DFT results

Ca₄HoO(BO₃)₃ in Cm by r2SCAN (remark: 4f levels left out) => computed band gap 5.13 eV
ordered AlSb₀.₂₅As₀.₇₅ in P4̄3m, mobile holes (h⁺) by PBEsol on HSE06 bands + SOC => drift mobility at 300 K 290 cm²/(V s), weighted mobility at 300 K 200 cm²/(V s), diffusion coefficient at 300 K 7.5 cm²/s, momentum relaxation time at 300 K 84 fs, acoustic branches share of resistance to nearest 5 percent 30, conductivity mass at 300 K 0.50 m_e
Pd₂SnO₆ in C2/m, 600 K by r2SCAN+rVV10 => lattice thermal conductivity 22 W/(m K), isotopically pure lattice thermal conductivity 23 W/(m K), lattice thermal conductivity in 100 nm grains 15 W/(m K), lattice thermal diffusivity 6.9 mm²/s, isochoric heat capacity 3.22 MJ/(m³ K), heat capacity weighted anharmonic linewidth percent of frequency 1.2
La3YO6 in Ia-3, holes by HSE06 + SOC => Seebeck coefficient at 300 K (doping 1e+18 per cm³) 549 μV/K, Seebeck coefficient at 300 K (doping 1e+19 per cm³) 353 μV/K, Seebeck coefficient at 300 K (doping 1e+20 per cm³) 174 μV/K, Seebeck coefficient at 300 K (doping 1e+21 per cm³) 59 μV/K
8H hexagonal barium manganite, 600 K by r2SCAN+U => frequency below which heat is carried (50%) 65 cm-1, frequency below which heat is carried (90%) 360 cm-1
SrAl₂As₂O₇ in R32 by r2SCAN (remark: signs depend on the cell's orientation) => Pockels coefficient (r11) -1.03 pm/V, Pockels coefficient (r41) -0.10 pm/V
CrFeP in Pnma by r2SCAN => rms displacement at 298 K (P, a) 0.055 Å, rms displacement at 298 K (P, b) 0.054 Å, rms displacement at 298 K (P, c) 0.056 Å
Ba5Nb4O15 in P-3m1 by r2SCAN => strongest Raman line 758 cm-1, strongest Raman line percent of area 38, strongest Raman line efficiency 560 ×10⁻⁹ per cm per sr, total Raman efficiency 1500 ×10⁻⁹ per cm per sr, mean electronic permittivity 4.64
Mn3Cr2Si3O12 in Ia-3d, at 600 K by r2SCAN+U => cubic forces at classical thermal displacements percent of harmonic 19, four phonon percent of heat carrying phonons scattering 13, tunnelling percent of conductivity 57
MgZn7O8 in Cm, at 600 K by r2SCAN => lattice thermal conductivity (a) 12 W/(m K), lattice thermal conductivity (b) 11 W/(m K), lattice thermal conductivity (c) 12 W/(m K)
Zn₄O₃S in I4̄2m, mobile holes (h⁺) by r2SCAN + SOC => highest power factor over relaxation time (300 K) 21 ×10¹⁰ W/(m K² s), highest power factor over relaxation time (600 K) 56 ×10¹⁰ W/(m K² s), highest power factor over relaxation time (900 K) 82 ×10¹⁰ W/(m K² s)
YMnSi in P4/nmm by r2SCAN => highest mode slope 5.5 cm-1/GPa, highest mode Gruneisen parameter 1.54, least Gruneisen parameter of modes from 50 cm-1 0.7, bulk modulus 85 GPa
Cu2FeSiS4 in I-42m by r2SCAN => rms displacement at 298 K (S, c) 0.090 Å, rms displacement at 298 K (S, perpendicular to c) 0.090 Å
ScCrN₂ in R3̄m, 300 K by r2SCAN => lattice thermal conductivity within one 100 nm grain (a) 26 W/(m K), lattice thermal conductivity within one 100 nm grain (b) 26 W/(m K), lattice thermal conductivity within one 100 nm grain (c) 17 W/(m K)
bismuth pentafluoride in I4/m by r2SCAN and r2SCAN+rVV10 => static dielectric constant 7.2
BiInO₂ in P6₃/mmc by r2SCAN (remark: has imaginary modes) => most imaginary phonon frequency -50 cm-1